1. Al4TaZr (F-43m, no. 216): BEEF-vdW mean density of states in a window of roughly ±0.2 eV centred on EF 0.451 states/eV per atom
2. La2O2Zn (I4/mmm, no. 139): vdW-DF3-opt1 mean density of states in a window of roughly ±0.2 eV centred on EF 0.543 states/eV per atom
3. Ag2MgPd3 (P-3m1, no. 164): rSCAN mean density of states in a window of roughly ±0.2 eV centred on EF 0.194 states/eV per atom
4. AlCuTa (P-62m, no. 189), lattice fixed to that of TaIrAl: DFT-HSE06 mean density of states in a window of roughly ±0.2 eV centred on EF 0.560 states/eV per atom
5. FeGa5Hf (P4/mmm, no. 123): LDA (VWN) mean density of states in a window of roughly ±0.2 eV centred on EF 0.385 states/eV per atom
6. ordered Sr0.5Ca0.5Ir2Ge2 (Cmmm, no. 65), +1.5% (001) biaxial strain, out-of-plane dimension fixed: DFT-PBEsol mean density of states in a window of roughly ±0.2 eV centred on EF 0.274 states/eV per atom, strain energy Es 7.032 meV/atom, average of the two in-plane principal stresses (tension taken as positive) 3.981 GPa
7. Hf3NbN4 (Pmmm): r2SCAN+rVV10 mean density of states in a window of roughly ±0.2 eV centred on EF 0.311 states/eV per atom
8. F6PdPt (R-3, no. 148), uniaxial strain ε = +1% along [0001]: r2SCAN+SOC mean density of states in a window of roughly ±0.2 eV centred on EF 1.091 states/eV per atom
9. AsAu (P21/m, no. 11), lattice fixed to that of AuSb: DFT-HSE06 mean density of states in a window of roughly ±0.2 eV centred on EF 0.329 states/eV per atom, average band velocity magnitude at EF 8.634 10⁵ m/s
10. HfPt (Cmcm, no. 63), lattice fixed to that of TiPt: OFR2 mean density of states in a window of roughly ±0.2 eV centred on EF 0.567 states/eV per atom, average band velocity magnitude at EF 3.886 10⁵ m/s
11. PtSe3TeTi (P3m1, no. 156): DFT (LDA) mean density of states in a window of roughly ±0.2 eV centred on EF 0.435 states/eV per atom
12. AlMgNi2 (P4/mmm, no. 123), uniaxial strain ∥ [110]: +2.25%, transverse dimensions constant: AM05 mean density of states in a window of roughly ±0.2 eV centred on EF 0.543 states/eV per atom, average band velocity magnitude at EF 4.963 10⁵ m/s, strain energy Es 4.090 meV/atom, applied uniaxial stress (σ > 0 for tension) 4.812 GPa